DFT results

Formula  Space group  System  Method  Remark  Result
ZnSnO2  P4mm  -  vdW-DF-cx  -  volume 16.1 Å³ per atom
wurtzite BeO  P63mc  +0.8% biaxial strain in the (10-10) plane  Tersoff (force field)  -  lowest optical phonon at the zone centre (negative if imaginary) 396.4 cm⁻¹
FeCo3S8  R-3  +2% biaxial strain in the (0001) plane  DFT-PBE  -  strain normal to the (0001) plane -1.321 %
Ag2CuAl  Pmm2  -  SevenNet-l3i5 (machine-learned potential)  without LO-TO splitting  top optical phonon 222 cm⁻¹
ReWSe2Te2  P-6m2  -  rev-vdW-DF2  -  density of states within about 0.2 eV of the Fermi level 0.434 states/eV per atom
Ti5C2N3  C2/m  +1.5% biaxial strain in the (001) plane  DFT-PBE  -  density of states within about 0.2 eV of the Fermi level 0.362 states/eV per atom; energy relative to the unstrained cell 8.187 meV/atom; mean in-plane stress, positive in tension 8.567 GPa
MgSnO2  P3m1  -  DFT-PBEsol  -  density 4.788 g/cm³; mean distance to the nearest neighbour 2.055 Å; lattice constant a 3.322 Å; lattice constant c 6.349 Å; mean distance from the Sn site to its 4 nearest neighbours 2.354 Å
alpha-WO3  P4/nmm  -  DFT-r2SCAN  without LO-TO splitting  top optical phonon 1056 cm⁻¹